Calculated properties

| formula | symmetry | system | theory | remark | result |
|---|---|---|---|---|---|
| MgZnSi2O6 | No. 15 | - | GGA-PBEsol | - | hole eff. mass (directional harmonic avg.) 4.901 m_e; shear modulus (VRH average) 60.53 GPa; Hill-averaged Young's modulus 149.5 GPa; ω_max(Γ) of the simulation cell 1044 cm⁻¹; Poisson's ratio (Voigt–Reuss–Hill average) 0.235; longitudinal wave speed cL in a polycrystal 6.901 km s⁻¹ |
| SiAsPO7 | No. 4 | - | GGA-PBE | - | hole eff. mass (directional harmonic avg.) 2.427 m_e |
| Sr2HfTiO6 | No. 87 | - | GGA-PBE | doubtful | hole eff. mass (directional harmonic avg.) 1.871 m_e |
| CuI | No. 156 | two-dimensional crystal, 1L | PBE+D3(BJ) | - | hole eff. mass (directional harmonic avg.) 0.520 m_e |
| Zn2PI | No. 160 | - | GLLB-SC | - | hole eff. mass (directional harmonic avg.) 0.263 m_e |
| SrCdSbF | No. 129 | - | PBE+D3(BJ) | - | hole eff. mass (directional harmonic avg.) 0.299 m_e |
| Ag4BrClI2 | No. 107 | - | PBE+D3(BJ) | - | hole eff. mass (directional harmonic avg.) 0.529 m_e |
| MgZnAl4O8 | No. 216 | - | r²SCAN+D3(BJ)-ATM | doubtful | hole eff. mass (directional harmonic avg.) 1.131 m_e |